cubic Ni$_3$Si (No. 221), complex of one Ni atom on an Si site and one Si vacancy by RPBE (remark: the same calculation in r2SCAN missed its lab check on diffusion in compounds; uses lower magnetic states in which it wasn't relaxed) -> effective E$_f$ of the defect in stoichiometric material at 300 °C 2.91 eV
Y atom adsorbed on the Y termination of CrB-type YSi(010), ideal cut, lowest-energy termination by RPBE (remark: not checked against measurements; uses lower magnetic states in which it wasn't relaxed; this ideal face wouldn't be stable in equilibrium) -> effective formation energy for the stoichiometric composition of the bulk at 300 °C, relative to that bulk 2.33 eV
isolated La adatom on C15-type Al$_2$La(111) with La termination, ideal cut by RPBE (remark: not checked against measurements; may include the magnetism of the slab's underside; another, rearranged cut of this plane is lower; this ideal face wouldn't be stable in equilibrium) -> effective formation energy for the stoichiometric composition of the bulk at 300 °C, relative to that bulk 1.36 eV
Cu atom adsorbed on Al-terminated CuAl(11-1) (C2/m phase), top atoms shifted to the lowest form found in the cut's own cell, cell with β = 125° by DFT (PBEsol) (remark: not checked against measurements; its lowest form is Cu on Al's site plus Al adatom; a lower form of the defect may exist; this form of the face wouldn't be stable in equilibrium) -> effective formation energy for the stoichiometric composition of the bulk at 300 °C, relative to that bulk 0.48 eV
titanium monovacancy on the mixed silicon–titanium termination of FeB-type TiSi(110), ideal cut by RPBE (remark: not checked against measurements; uses lower magnetic states in which it wasn't relaxed; another, rearranged cut of this plane is lower; this ideal face wouldn't be stable in equilibrium) -> effective formation energy for the stoichiometric composition of the bulk at 300 °C, relative to that bulk 0.29 eV
the Si adatom on Si-terminated MnP-type NiSi(101), top atoms shifted to the lowest form found in the cut's own cell by DFT (PBEsol) (remark: not checked against measurements; this form of the face wouldn't be stable in equilibrium) -> effective formation energy for the stoichiometric composition of the bulk at 300 °C, relative to that bulk -0.31 eV
the Si adatom on Hf/Si-terminated FeB-type HfSi(110), ideal cut by RPBE (remark: not checked against measurements; another, rearranged cut of this plane is lower; this ideal face wouldn't be stable in equilibrium) -> effective formation energy for the stoichiometric composition of the bulk at 300 °C, relative to that bulk -0.17 eV
Si adatom on Ni/Si-terminated fluorite NiSi2(110), ideal cut by RPBE (remark: not checked against measurements; which defect holds an off-stoichiometry is unsure; this ideal face wouldn't be stable in equilibrium) -> effective formation energy for the stoichiometric composition of the bulk at 300 °C, relative to that bulk -0.12 eV
Al_ad on Al/Ni-terminated NiAl(110) (CsCl type), ideal cut by DFT (PBEsol) (remark: not checked against measurements) -> effective formation energy for the stoichiometric composition of the bulk at 300 °C, relative to that bulk 1.18 eV
cubic Al$_2$Sc (No. 227), scandium interstitial ($\mathrm{Sc_{i}}$) by RPBE (remark: not checked against measurements; its lowest form is Sc on Al's site plus Al interstitial) -> effective E$_f$ of the defect in stoichiometric material at 300 °C 4.25 eV, E$_{bind}$ (positive means attraction) for Sc on Al's site and Al interstitial 0.71 eV
cubic Al$_3$Zr (No. 221), V_Al-V_Zr divacancy by DFT (PBEsol) (remark: the same calculation in r2SCAN missed its lab check on diffusion in compounds) -> effective E$_f$ of the defect in stoichiometric material at 300 °C 1.50 eV
Ti vacancy on the Si/Ti-terminated (001) surface of C49 TiSi$_2$, ideal cut by DFT (r2SCAN) (remark: not checked against measurements; a lower form of the defect may exist; may not be converged with the cell's size; uses lower magnetic states in which it wasn't relaxed; this ideal face wouldn't be stable in equilibrium) -> effective formation energy for the stoichiometric composition of the bulk at 300 °C, relative to that bulk 0.56 eV